Calculated properties

crystal	symmetry	system	functional	remark	result
GaAlO2	R-3m	-	HSE06	-	computed energy of the lowest unoccupied state relative to the highest occupied state 0.096 eV
AuSn2	C2/c	(001) surface, 8.6 Å film	r²SCAN	-	work function φ 4.5 eV
Hf3ZrSe7Te	P3m1	Br substituting for Se (site 5 of 7), 1 in 21	optB88-vdW	-	DOS within ~0.4 eV of EF 0.269 states/eV per atom
GeO	-	Al substituting for Ge in a sheet, 12.5% Al	r²SCAN	doubtful	electron affinity χ 3.1 eV
ZnCaAs	C2/m, no. 12	-	HSE06	-	average volume per atom 23 A^3/atom
Mg4GaSn	P4/mmm	(101) surface, 11.4 Å film	r2SCAN+D3(BJ)-ATM	doubtful	DOS within ~0.2 eV of EF 0.469 states/eV per atom
LaO2	Amm2, no. 38	(010) surface, thickness t = 3.7 Å	LDA	-	VBM depth below vacuum 3.9 eV
EuCu3Mn4O12	Im-3	-	r2SCAN+SOC	not the ground state	DOS within ~0.4 eV of EF 0.278 states/eV per atom; largest on-site spin moment 6.003 μB; largest orbital moment magnitude on any atom 0.433 μB
ZnCu4Hf	F-43m, no. 216	neutral Hf_Cu, 24-atom supercell	GAM	-	DOS within ~0.4 eV of EF 0.446 states/eV per atom
Zn3CuPt	C2/c, no. 15	(001) surface, thickness t = 6.5 Å	AM05	-	DOS within ~0.2 eV of EF 0.314 states/eV per atom
ordered Ta7W0.5Mo0.5	P4/mmm, no. 123	neutral V_Ta (site 4 of 5), 32-atom supercell	r²SCAN	-	average outward relaxation of the first-neighbor shell around the defect -0.123 angstrom; largest atomic shift in the host crystal 0.124 angstrom
Mo5V4	I4/mmm, no. 139	(110) surface, thickness t = 6.5 Å	r2SCAN+SOC	doubtful: it includes the strain energy of another functional's geometry	surface energy γ 3.0 J m⁻²
Zn3Cu2Au4	-	(001) slab, roughly 12 angstroms thick, using the ordered phase's crystallographic axes, outermost gold atoms replaced by cadmium	PBEsol	-	work function φ 4.2 eV
Ga4Mn2Sc	I4/mmm, no. 139	(101) surface, thickness t = 7.9 Å	r²SCAN	-	DOS within ~0.2 eV of EF 0.564 states/eV per atom; spin polarization near the Fermi level -24.94 %; largest on-site spin moment 3.984 μB
ZnSnBaSb2	Cmc2_1, no. 36	-	PBEsol	-	average volume per atom 30 A^3/atom
NiPt3Co2	P-3m1, no. 164	(0001) surface, thickness t = 6.4 Å	PBEsol+SOC	doubtful: it includes the strain energy of another functional's geometry	surface energy γ 1.5 J m⁻²